First-principles data

| formula | system | method | remark | result |
|---|---|---|---|---|
| anatase TiO2 co-doped with 1 Mg substituting for Ti and 2 interstitial H per 16 formula units | energetically preferred among sampled configurations, mechanically free, P1 structure, axes a ≤ b of the anatase parent cell | PBEsol on r²SCAN+rVV10 geometries | this method missed its lab check | high-frequency dielectric constant along a 6.48; optical dielectric constant along the b axis 6.50; optical permittivity ε∞ along c 5.84 |
| an isolated pair of neutral Kr and Cd atoms | lowest electronic state found, spin-unrestricted | scalar-relativistic r²SCAN | - | Nα − Nβ at R = 3.5 Å 0.00 |
| amorphous InGaZnO4 (cooled at 270 K/ps) | O atom (bonded to 3 Ga; to 3 Ga and 1 Zn without the defect; 3.64 Å from the defect) at an O vacancy holding two H (charge 0; as two H on metals; the missing O was bonded to 2 Ga and 1 Zn; nearest metals Zn at 1.8 Å, Ga at 2.0 Å, Ga at 2.2 Å, In at 3.6 Å and Zn at 3.7 Å) | DFT (r2SCAN) | not checked against measurements; a learned potential made the glass; includes a lasting rearrangement of the glass; with the core hole its sign may differ | ΔEB(O 1s, initial state) with respect to the pristine-film O average 0.28 eV; ΔEB(O 1s, initial state) with respect to the same site in the defect-free cell 0.09 eV |
| osbornite (TiN) | As–vacancy pair moving on the N sublattice, path: the lowest for long-range travel | DFT (r2SCAN) | a rival form or path lies close; not checked against measurements | activation volume for migration (positive when the barrier increases with pressure) 6.7 Å3; lowest slope of migration energy vs. tensile biaxial strain in the (001) plane among hop orientations -281 meV/%; maximum ∂Em/∂ε_biax over orientations, (001) plane, tensile strain positive -150 meV/%; minimum strain derivative of the migration barrier over orientations, uniaxial stress along [100] (tensile strain positive) -115 meV/%; maximum strain derivative of the migration barrier over orientations, uniaxial stress along [100] (tensile strain positive) -8 meV/% |
| Si (Fd-3m) with Bi on 1.85% of the Si sites (9.2×10²⁰ cm⁻³) | periodic array of neutral dopants, at the undoped r2SCAN lattice, site symmetry -43m | DFT (r2SCAN) | not checked against measurements | ⟨dNN⟩ around Bi 2.609 Å; off-site displacement of the bismuth atom 0.00 Å; mean undoped-host bond length at the substitution site 2.357 Å |
| Bi-substituted anatase TiO2 with 2 Bi on the Ti sublattice and 1 vacancy on the O sublattice per 8 f.u. | fully optimized lattice, most stable atomic arrangement found | r²SCAN+rVV10 | this method missed its lab check; the anatase cell is probably only metastable; these methods wrongly put other TiO2 phases below rutile | total energy with respect to the rutile phase -90.7 meV per formula unit |
| SiO adspecies on the Si termination of NbSi2(10-12) | - | rev-vdW-DF2 | - | change in zero-point vibrational energy (ZPVE) upon adsorption 0.04 eV; q_ads (Bader) -1.00 e; change in work function due to adsorption of one adsorbate per 1.53 nm² -0.03 eV; highest adsorbate normal-mode frequency (harmonic approximation) 553 cm-1 |
| the reaction CH2OH* → CHOH* + H* on Si-terminated CoSi2(111) | - | RPBE//rev-vdW-DF2 | - | activation energy (Ea) relative to the adsorbed reactant state 0.55 eV |
| InAs (F-43m) with Cd on 6.25% of the In sites (1.1×10²¹ cm⁻³) | periodic array of neutral dopants, at the undoped r2SCAN+rVV10 lattice, no spin-orbit coupling | LAK on r²SCAN geometries | the same calculation in HSE06 missed its lab check | calculated ΔEg (undoped host, same hole density, jellium background) 0.009 eV; optical bandgap increase of the undoped host with as many holes in a homogeneous neutralizing background 0.541 eV; optical effective mass of the undoped host with the same number of holes in a jellium background 0.521 mₑ; unscreened intraband plasma energy ħω_p of the undoped host cell charged with an equal number of holes in jellium 1.72 eV |
| Co substituting for Si at the coincidence interface of Si-terminated CoSi2(111) with N-terminated wurtzite AlN(000-1) | substituting for Si 3.4 Å from the interface plane, one antisite atom per 1.10 nm², matched at 9:13 surface cells, rotated by 13.9°, AlN strained by 0.7% and 0.7% | DFT (r2SCAN) | not checked against measurements; an idealized interface, with no sites tried inside the AlN; the antisite atom relaxes over 1 Å off that site | energy change on moving the solute from a substitutional site in bulk CoSi2 to the segregation site -0.46 eV |
| Dy-substituted anatase TiO2 with 2 Dy on the Ti sublattice and 1 vacancy on the O sublattice per 12 f.u. | stress-free P1 cell, most stable atomic arrangement found, axes from the ideal anatase lattice (a ≤ b), evaluated for a single domain at 0 K with strain clamped | DFT (PBEsol) | the same calculation in r2SCAN+rVV10 missed its lab check; the anatase cell is partly reconstructed; the cell is polar, so this may be a frozen ferroelectric's response | effective dielectric constant along the b axis over a ±1 MV/cm field range 33.1; induced polarisation along the b axis at 1 MV/cm, in the stiffer sense 2.80 μC/cm2; dielectric energy density at 1 MV/cm applied in the less easily polarised sense of the b axis 1.39 J/cm³; field-induced polarization at 1 MV/cm along b in the softer sense 2.88 μC/cm2; energy storage density at 1 MV/cm along b, in the softer direction 1.45 J/cm³ |
| one absorbed water molecule (undissociated or split into a hydroxyl pair) in an amorphous oxide with cation ratio In:Ga:Zn = 2:1:1 | Fermi level at the conduction band minimum, against water vapour | DD-PBE0 | a learned potential made the glass; not checked against measurements, and a related check on crystals missed; without dispersion | standard deviation over sites beside voids of the formation energy (charge 0, as two hydroxyls) 0.29 eV; standard deviation over sites beside voids of the formation energy (charge 0, as a whole molecule) 0.44 eV |
| reaction step from MoOF4* and AlH3* to AlH3F* and MoOF3* on the Mo(110) facet | - | harmonic transition-state theory on RPBE//rev-vdW-DF2 | a reactant or product has no intact minimum; further bonds break past the saddle | 200 °C forward rate constant per site at unit coverages, log10(k/s⁻¹) 6.4; 300 °C forward rate constant per site at unit coverages, log10(k/s⁻¹) 7.4; 400 °C forward rate constant per site at unit coverages, log10(k/s⁻¹) 8.2 |
| α-cristobalite SiO2(101) with 4.9 single silanols per nm² | reaction O-SiMe2(NMe2)* → O-SiHMe2* + MeN=CH2 (β-hydride elimination; following O-H* + SiMe2(NMe2)2 → O-SiMe2(NMe2)* + HNMe2; the grafted Si is bonded to one O of the surface), 1.63 nm² cell | transition-state theory on r²SCAN+rVV10 | not checked against measurements | log k (base 10, s⁻¹), 100 °C -33.4; log k (base 10, s⁻¹), 200 °C -23.4; log k (base 10, s⁻¹), 300 °C -16.9; log k (base 10, s⁻¹), 400 °C -12.3 |
| dangling bond on a silicon atom with two nitrogen and one oxygen nearest neighbors, in the vicinity of the Si2N2O/Si(001) interface | 3.4 Å into the amorphous Si2N2O from interface 2, total charge 0, reaction: Si-H + H′2 → Si-H′ + HH′ | RPBE | one path at one site in one model; not checked against measurements | E_rel of the initial state (ref. charge-neutral passivated site alone and free H2) 0.66 eV; E(TS) w.r.t. isolated passivated site (q = 0) + gas-phase H2 2.94 eV; final-state energy relative to the isolated neutral passivated site and gas-phase H2 0.66 eV |
| solid Al(C14H26N3)(Me)2 (C14H26N3 has SMILES CC(C)(C)NCc1ccc(CNC(C)(C)C)[n-]1) | molecular crystal, SG P-1, 2 f.u./primitive cell | r²SCAN+rVV10//rev-vdW-DF2 | the same calculation in rev-vdW-DF2 missed its lab check on differences between like compounds | electronic energy change on sublimation (no vibrational terms) 141.2 kJ mol⁻¹; heat of sublimation at 298 K (approximated as static energy − 2RT) 136.2 kJ mol⁻¹ |
| 12.5% Si-substituted polar orthorhombic ZrO2 (Pca21) with layer-by-layer dopant filling of adjacent cation planes normal to a | supercell of Zr28Si4O64, σij = 0 for all components | r²SCAN+rVV10 | - | mean static dielectric constant at fixed strain 27.3; static dielectric tensor component ε11 at fixed strain, with 1 along the long axis a 20.2; ε22^S (static) 27.4; low-frequency dielectric constant along [001], the polar axis, at constant strain 34.2 |
| HfBr4/RuO2(110) adsorption system with a bare substrate | undissociated, 0.85 molecules/nm² | r²SCAN+rVV10 | this method missed its lab check; partly dissociated, with a bond stretched by over 18%; the slab's magnetism is unchecked; the slab's magnetism is probably much exaggerated; at best metastable, as a reacted form is lower in r2SCAN+rVV10 | energy of adsorption, negative when adsorption is favorable -3.36 eV |
| TiCl4 adsorbed on Ge(100)-(2×1) with one SH and one H per dimer, all SH on the same side of the row | undissociated, 0.78 molecules/nm² | r²SCAN+rVV10 | - | surface deformation energy 0.20 eV; adsorbate strain energy (distortion/interaction analysis) 0.37 eV; interaction term of the adsorption energy, with adsorbate and surface in their deformed geometries -1.06 eV; non-local van der Waals contribution to the adsorption energy -0.44 eV; adsorption-induced change in zero-point energy 0.02 eV; harmonic wavenumber of the highest-frequency adsorbate mode 474 cm-1 |
| clean AlN(10-10) slab | surface Al atom (bonded to 3 N, and to S of the adsorbate; level with the adsorbate-free surface's top heavy atom; Al-N 1.80 to 1.92 Å, Al-adsorbate S 2.54 Å) beside reacted EtSH (split into C2H5S (on Al) and H (on N)), coverage = 1.08/nm2 | r²SCAN on r²SCAN+rVV10 geometries | other products may be lower | initial-state Bader charge of Al (no core hole) 2.36 e; Q_Bader of Al (final state, incl. core-hole charge) 2.44 e |
| clean Mo(110) compared with amorphous SiO2 with an OH density of 4.1 nm⁻² | initial uptake of Mo(CO)6 after the inhibitor butanal (100 Pa; a layer with a one-molecule gap in each cell wherever it stays), 10 Pa precursor partial pressure | transition-state theory on optB88-vdW//r²SCAN+rVV10 (no better than guessing on published processes) | r2SCAN+rVV10 missed its lab check on sticking probabilities; first steps on ideal surfaces, not a film's selectivity; one patch of a glass that a learned potential made; the slab has a lower form; this approach missed its lab check on selectivity | lg of the substrate-to-substrate uptake rate ratio, Mo(110) divided by SiO2, T = 150 °C -15.6; lg of the substrate-to-substrate uptake rate ratio, Mo(110) divided by SiO2, T = 250 °C -13.3; lg of the substrate-to-substrate uptake rate ratio, Mo(110) divided by SiO2, T = 350 °C -11.6 |
| gaseous BH2Br⁺ | doublet, cation of: bromoborane | ωB97X-D3(BJ) | - | distance between the central B atom and a coordinating H atom 1.197 Å; interatomic distance d(B-Br) 1.881 Å; Br–B–H angle 116 deg; bond angle ∠(H–B–H) 129 deg |
| reaction 1/2 [Cu(Me-amd)]2(g) → Cu(s) + CH3CHNCH3(g) + HCN(g) + 1/2 H2(g) | Me-amd: N,N'-dimethylacetamidinate | rev-vdW-DF2 | this method missed its lab check, putting depositions too far uphill | ΔE_rxn (electronic) 1.43 eV; free energy of reaction, ΔGr, at 200 °C and a partial pressure of 1 bar for each gas -0.33 eV; free energy of reaction, ΔGr, at 300 °C and a partial pressure of 1 bar for each gas -0.64 eV; free energy of reaction, ΔGr, at 400 °C and a partial pressure of 1 bar for each gas -0.95 eV |
| Sc-doped, O-deficient tetragonal HfO2 (P42/nmc) with Sc on 6.25% of cation sites and compensating vacancies on 1.56% of O sites | Hf30Sc2O63 SQS supercell, one configuration, matched to the polar phase's (111) plane at -2% biaxial strain, own lowest-energy orientation | DFT (LDA) | the same calculation in r2SCAN+rVV10 missed its lab check | mean static dielectric constant at fixed strain 35.9; static κ normal to the film at fixed strain, fourfold axis about 55° off the film normal 43.4; lowest principal static κ at fixed strain 19.0; ε2^S (static, ε1^S ≤ ε2^S ≤ ε3^S, principal values) 34.9; ε_max^S (static, largest principal value) 53.9 |